fcc Al(110) on a tetragonal CaMoO4(112) substrate by r²SCAN+rVV10 (remark: this method failed a lab check: work of separation) -> work of separation 0.862 J/m2
cubic RhSi(100) on a tetragonal ZnP2(001) substrate by r²SCAN+rVV10 (remark: this method failed a lab check: work of separation) -> work of separation 1.35 J/m2
tetragonal SnO(001) on an orthorhombic Ta3N5(110) substrate by r²SCAN+rVV10 -> work of separation 0.574 J/m2, shortest interatomic distance across the interface 2.36 angstrom, potential step due to the interface dipole -0.153 eV
tetragonal ScVO4(101) on a tetragonal AlGaAs2(112) [zincblende (110)] substrate by r²SCAN+rVV10 -> work of separation 0.649 J/m2, shortest interatomic distance across the interface 1.83 angstrom, potential step due to the interface dipole -0.932 eV
cubic MgS(100) on a tetragonal SnO2(100) substrate, lattice match 2 by r²SCAN+rVV10 -> work of separation 0.751 J/m2, shortest interatomic distance across the interface 1.99 angstrom, potential step due to the interface dipole -1.56 eV
tetragonal MnF2(100) on an orthorhombic Ca2SiO4(100) substrate by r²SCAN+rVV10 -> work of separation 1.56 J/m2, shortest interatomic distance across the interface 2.08 angstrom, potential step due to the interface dipole 2.72 eV
fcc Au(110) on an orthorhombic BaMgF4(010) substrate by r²SCAN+rVV10 (remark: this method failed a lab check: work of separation) -> work of separation 0.472 J/m2
Cmc21 Si2N2O(110) on Ia-3 In2O3(100) by r²SCAN+rVV10 -> work of separation 1.96 J/m2, shortest interatomic distance across the interface 1.61 angstrom, potential step due to the interface dipole 0.767 eV